Simulation summary

compound & symmetry & system & method & remark & result \\
\hline
PbNbNO$_{2}$ & P4/mmm & at a pressure of 12 GPa & HSE06 & - & calculated band gap 0.45 eV \\
Co$_{3}$Si & Pm$\bar{3}$m & - & rev-vdW-DF2 & - & bulk modulus 248 GPa \\
C$_{8}$H$_{7}$NS$_{2}$ & P2$_{1}$ & - & HISS & doubtful & hole mass (harmonic mean over directions) 1.987 m_e \\
CdI3 & C2 & +2.4% biaxial strain in the (100) plane & DD-r2SCANH & - & calculated smallest direct gap 3.649 eV; median energy of the optical transitions 7.410 eV \\